{"compound": "Ag", "system": "Au_{Ag}, substituted fraction x = 1/27", "method": "DFT (r2SCAN)", "substitutional energy [eV]": -0.24}
{"compound": "Al6P2NAs3", "space_group": "P31m", "system": "Sn_{Al} (site 1 of 3), substituted fraction x = 1/18", "method": "DFT (PBE)", "substitutional energy [eV]": 2.28}
{"compound": "MgSnSb2", "space_group": "R3m", "system": "In substituting for Sn, 1 in 7", "method": "WC", "remark": "doubtful: it includes the strain energy of another functional's geometry", "substitutional energy [eV]": -0.01}
{"compound": "CdCu2GeTe4", "space_group": "C2", "system": "P_{Te} (site 1 of 2), +0.75% biaxial strain in the (110) plane, 1/20 doping", "method": "DFT (PBE)", "remark": "doubtful", "substitutional energy [eV]": 0.66}
{"compound": "KPt2S3 (potassium platinum sulfide)", "space_group": "R-3m", "system": "P_{S}, substituted fraction x = 1/12", "method": "PET-OMat-S+D3(BJ) (machine-learned potential)", "substitutional energy [eV]": 1.08}
{"compound": "Hf3Ge3N8", "space_group": "R3", "system": "C_{N} (next to 3 Ge), substituted fraction x = 1/16", "method": "PET-OMat-S (machine-learned potential)", "substitutional energy [eV]": 1.88}
{"compound": "C15 CaAl2", "space_group": "Fd-3m", "system": "Ga substituting for Al, 1 in 16", "method": "LAK", "remark": "doubtful: it includes the strain energy of another functional's geometry", "substitutional energy [eV]": -0.19}
{"compound": "intermetallic Ru2CoCuAl8", "space_group": "P4/mmm", "system": "Pd_{Ru} (next to 8 Al and 2 Co), substituted fraction x = 1/8", "method": "DFT (PBE)", "substitutional energy [eV]": 0.37}
{"compound": "TiNbAlC (titanium niobium aluminum carbide)", "space_group": "P-6m2", "system": "Si_{Al} (next to 6 Al and 6 Nb), substituted fraction x = 1/8", "method": "DFT (PBEsol)", "substitutional energy [eV]": -0.15}
{"compound": "VNbC2", "space_group": "P-6m2", "system": "B substituting for C, 1 in 18", "method": "DFT (r2SCAN)", "remark": "doubtful: it includes the strain energy of another functional's geometry", "substitutional energy [eV]": 0.43}
{"compound": "chalcopyrite InAgS2", "system": "Hg_{Ag}, substituted fraction x = 1/8", "method": "WC", "remark": "doubtful: it includes the strain energy of another functional's geometry", "substitutional energy [eV]": 0.67}
{"compound": "RuIr3Ni2Si3", "space_group": "P3m1", "system": "Ag substituting for Ir (next to 3 Ni, 1 Ru and 6 Si), 1 in 12", "method": "LAK", "remark": "doubtful: it includes the strain energy of another functional's geometry", "substitutional energy [eV]": 2.39}
{"compound": "InGaP2", "space_group": "P3m1", "system": "Zn substituting for In (site 3 of 3), 1 in 9", "method": "DFT (PBE)", "substitutional energy [eV]": 0.31}
{"compound": "MgZnSn4O10 (magnesium zinc tin oxide)", "space_group": "Amm2", "system": "In_{Sn} (site 1 of 2), substituted fraction x = 1/12", "method": "MACE-MPA-0 (machine-learned potential)", "substitutional energy [eV]": 0.76}
{"compound": "ZrHf2S2Se4", "space_group": "Cm", "system": "Cl_{Se} (site 4 of 4), substituted fraction x = 1/12", "method": "PBE+D3(BJ)", "substitutional energy [eV]": -0.74}
{"compound": "ordered W0.5Mo0.5S2", "space_group": "R3m", "system": "vanadium atom occupying a Mo lattice site, substituted fraction x = 1/4", "method": "DFT (PBE)", "remark": "doubtful: it includes the strain energy of another functional's geometry", "substitutional energy [eV]": 0.09}
{"compound": "InCu3O2", "space_group": "R-3m", "system": "N substituting for O, 1 in 8", "method": "SevenNet-0 (machine-learned potential)", "substitutional energy [eV]": 2.75}
{"compound": "hcp Au", "space_group": "P6_3/mmc", "system": "Pd_{Au}, substituted fraction x = 1/36", "method": "MACE-MPA-0 (machine-learned potential)", "substitutional energy [eV]": -0.30}
{"compound": "TlScS2", "space_group": "P63/mmc", "system": "Hg substituting for Sc, under +1% of biaxial strain in the (0001) plane, 1 in 8", "method": "DFT-LDA", "remark": "doubtful: it includes the strain energy of another functional's geometry", "substitutional energy [eV]": 5.81}
{"compound": "CsCl-type CoHf", "system": "Sc_{Hf}, substituted fraction x = 1/16", "method": "DFT (PBEsol)", "remark": "not the ground state", "substitutional energy [eV]": -0.07}
{"compound": "Bi3Sb3Se4Te5", "space_group": "P1", "system": "P_{Se} (next to 3 Bi), substituted fraction x = 1/8", "method": "r2SCAN+D3(BJ)", "remark": "doubtful", "substitutional energy [eV]": 1.48}
{"compound": "chalcopyrite ZnSiAs2", "system": "Bi_{Si}, substituted fraction x = 1/8", "method": "PET-OMAD-S (machine-learned potential)", "substitutional energy [eV]": 1.42}
{"compound": "W2Mo2SSe7", "space_group": "Cm", "system": "I substituting for Se (site 7 of 7), 1 in 14", "method": "PBE+D3(BJ)", "substitutional energy [eV]": 1.42}
{"compound": "In2GaSbAs2", "space_group": "P3m1", "system": "Al substituting for Ga, 1 in 4", "method": "DFT (PBE)", "substitutional energy [eV]": -0.08}